Calculated properties

otherwise clean Si(111)2×2 with adatoms, reaction I* + H* → HI(g) (recombinative desorption) at an adatom and the nearest rest atom (Ge-I and Ge-H), 1.54 nm² cell
functional: HSE06-D3(BJ)//r²SCAN+rVV10
remark: r2SCAN+rVV10 missed its lab check on barriers; no saddle was found
activation barrier: 2.08 eV

bare AlN(10-10), ordered monolayer of the phosphonic acid C12H27O3P (R-PO(OH)2 → RPO3H* + H*, R = dodecyl, H* on a surface anion), 3.24 molecules per nm², 1 per cell
functional: rev-vdW-DF2
remark: this kind of calculation missed its lab check; such changes were mostly too negative; protons moved, so the layer isn't quite the equation's product
change in work function after coating, taken as the vacuum-level step with band bending neglected: 0.61 eV